DFT results

optB86b-vdW run on Ge4SiSb3 (R3m) finished: calculated density = 5.19 g/cc, formation energy with respect to competing phases = 116 meV atom⁻¹, D(E_F) = 0.15 per eV per atom
DFT (r2SCAN) run on FeGa(101) slab (P4/mmm, no. 123), slab: large finished: DFT-r2SCAN adsorption energy of atomic fluorine = -0.50 eV
r2SCAN+rVV10 run on As4GeNa2Sn3 (R3m, no. 160) finished: weighted surface energy γ̄ (Wulff shape) = 0.60 J/m², relative area of the most exposed facet family in the Wulff construction = 38 %, flatness of the minimum-surface-energy crystal shape = 1.12, elongation ratio of the Wulff shape = 1, sphericity of the Wulff shape = 0.93, E_f of a 5 nm nanoparticle = -0.162 eV/atom
PBEsol, at the ground state's structure run on monazite-type O4PY finished: Ce(III) 5d level depth below E_C (est.) = 0.79 eV